Calculated properties

We ran r²SCAN+rVV10 on hexagonal Nd3TiSb5 in P63/mcm, #193 and found that its heat of formation is -1.08 eV atom⁻¹.
When CuSeS3 in P21 is calculated with r²SCAN+rVV10, the theoretical density is 3.97 g cm⁻³, the decomposition energy (negative if stable) is 38 meV atom⁻¹, the E_coh per atom is 3.30 eV atom⁻¹ and the density of states at the Fermi energy is 0.31 per eV per atom.
We ran r2SCAN meta-GGA on the (111) surface plane of orthorhombic NbSi in Cmcm, #63 and found that its surface energy is 1.40 J/m².
When monoclinic SrFeN2 in P21, #4 is calculated with r²SCANh, the calculated energy gap is 0.55 eV.
We ran r²SCAN+rVV10 on trigonal Y2Mn2Te5 in P-3, #147 and found that its net spin moment is 0.00 μ_B/atom.
When orthorhombic vanadium(II) oxide in Cmcm, #63 (transition: Néel) is calculated with HSE06 fit to orders, Monte Carlo (remark: from a model that lacks a coupling along its rows), the Néel temperature TN from a fit to HSE06 energies of magnetic orderings is 903 K.
When Ga2GeSb in R3m is calculated with r²SCAN+rVV10, the net spin moment is 0.00 μ_B/atom.
We ran r2SCAN meta-GGA on tetragonal GeRu2O6 in P-421m, #113 (spin-paired calculation) and found that its cell volume per atom is 10.0 A^3/atom.
When the (11-20) surface plane of rhombohedral Fe5Co4Sn in R-3m, #166 is calculated with r2SCAN meta-GGA, the vacuum work function is 4.75 eV.
When trigonal Li4MnTe3 in P-3m1, #164 is calculated with r²SCAN+rVV10, the net spin moment is 0.00 μ_B/atom.
We ran r²SCAN+rVV10 on rhombohedral NaScTe2 in R-3m, #166 and found that its theoretical density is 4.72 g cm⁻³, its decomposition energy (negative if stable) is -95 meV atom⁻¹ and its E_coh per atom is 4.00 eV atom⁻¹.
We ran HSE06 hybrid DFT on MgPt3O4 in Cmmm and found that its calculated direct band gap is 1.07 eV.
We ran r2SCAN meta-GGA on monoclinic Y6CrGe in Pm, #6 and found that its calculated energy gap is 0.00 eV.
When monoclinic Ti2TcO6 in P2/m, #10 is calculated with r2SCAN meta-GGA, the heat of formation is -2.76 eV atom⁻¹.
When Lu4V4GeSi3 in Amm2 is calculated with r2SCAN meta-GGA, the cell volume per atom is 17.9 A^3/atom.
When triclinic Rb10MoAs14O2S2I2 in P1, #1 is calculated with r2SCAN meta-GGA, the heat of formation is -0.89 eV atom⁻¹.